Zn3Cd2In2S8 [F222] by PBEsol+D3 → hole effective mass mh* harmonically averaged over directions 0.507 m₀
Ca2TlIO6 [R3] by r²SCAN+D3(BJ) (remark: doubtful) → hole effective mass mh* harmonically averaged over directions 4.433 m₀
NaH2I [#11] by r²SCAN+D3(BJ) (remark: doubtful) → hole effective mass mh* harmonically averaged over directions 1.281 m₀
KLi2SbSe4 [#121] by mBEEF → hole effective mass mh* harmonically averaged over directions 2.774 m₀
SrPbF6 (strontium hexafluoroplumbate) [#166] by GGA-PBEsol (remark: doubtful) → hole effective mass mh* harmonically averaged over directions 2.814 m₀
LiTaSe2 [P-6m2] by SCAN → hole effective mass mh* harmonically averaged over directions 0.844 m₀
MgZn5Se4Te2 [P31m] by r²SCAN → hole effective mass mh* harmonically averaged over directions 0.326 m₀
In2SeBrCl3 [Fmm2] by r²SCAN → hole effective mass mh* harmonically averaged over directions 0.462 m₀, highest Gamma-point phonon wavenumber of the calculated cell 244.8 1/cm, alloy formation enthalpy from the I4/mmm parent compounds In2SeCl4 and In2SeBr4 2.039 meV/atom
Mg3HgS2Te2 [#156] by optB88-vdW → hole effective mass mh* harmonically averaged over directions 0.231 m₀
LiZrRhPb [F-43m] by DFT-LDA → hole effective mass mh* harmonically averaged over directions 0.920 m₀, Voigt–Reuss–Hill shear modulus 60.94 GPa, Young's modulus (Voigt–Reuss–Hill average) 159.2 GPa, C11 189.9 GPa, C12 110.7 GPa
Cs2Ca2AsP [#99] by vdW-DF (remark: doubtful) → hole effective mass mh* harmonically averaged over directions 1.398 m₀
Cu2MgGeTe4 [#121] by MS2 → hole effective mass mh* harmonically averaged over directions 0.141 m₀
Ca6HfSe2S6 [Fm-3m] by r²SCAN → hole effective mass mh* harmonically averaged over directions 0.636 m₀, highest Gamma-point phonon wavenumber of the calculated cell 305.0 1/cm, alloy formation enthalpy from the Fm-3m parent compounds Ca6HfS8 and Ca6HfSe8 13.10 meV/atom
MgInAlSe4 [#82] by r²SCAN (remark: doubtful) → hole effective mass mh* harmonically averaged over directions 1.467 m₀
MgCd3SeTe2S [#6] by GGA-PBEsol → hole effective mass mh* harmonically averaged over directions 0.204 m₀, Voigt–Reuss–Hill shear modulus 14.37 GPa, Young's modulus (Voigt–Reuss–Hill average) 39.03 GPa, highest Gamma-point phonon wavenumber of the calculated cell 334.7 1/cm, alloy formation enthalpy from the Amm2 parent compounds MgCd3SeTe3 and MgCd3SeS3 27.84 meV/atom, Poisson's ratio (Hill) 0.358
CaZn3Te4 [#115] by MS-B86bl → hole effective mass mh* harmonically averaged over directions 0.681 m₀
BeCdHgSe3 [Cm] by r²SCAN → hole effective mass mh* harmonically averaged over directions 0.247 m₀
BiRhCl6 [#5] by rVV10 (remark: doubtful) → hole effective mass mh* harmonically averaged over directions 3.102 m₀
InAlB2N4 [#6] by vdW-DF-cx → hole effective mass mh* harmonically averaged over directions 0.680 m₀
FrLiHgS2 [#119] by PBEsol+SOC → hole effective mass mh* harmonically averaged over directions 0.465 m₀
InAl2GaTeSe3 [#8] by rVV10 → hole effective mass mh* harmonically averaged over directions 0.239 m₀, Voigt–Reuss–Hill shear modulus 14.39 GPa, Young's modulus (Voigt–Reuss–Hill average) 36.71 GPa, highest Gamma-point phonon wavenumber of the calculated cell 346.8 1/cm, alloy formation enthalpy from the Cm parent compounds InGa3TeSe3 and InAl3TeSe3 -14.80 meV/atom, Poisson's ratio (Hill) 0.276
Li2ZnGeTe4 [#121] by rev-vdW-DF2 → hole effective mass mh* harmonically averaged over directions 0.247 m₀
Al2SiS [#122] by GGA-PBEsol → hole effective mass mh* harmonically averaged over directions 0.582 m₀, Voigt–Reuss–Hill shear modulus 33.13 GPa, Young's modulus (Voigt–Reuss–Hill average) 85.67 GPa, C11 95.56 GPa, C12 58.31 GPa
LiAlS2 [P-3m1] by GGA-PBEsol → hole effective mass mh* harmonically averaged over directions 0.638 m₀, Voigt–Reuss–Hill shear modulus 43.22 GPa, Young's modulus (Voigt–Reuss–Hill average) 106.3 GPa, C11 161.9 GPa, C12 49.94 GPa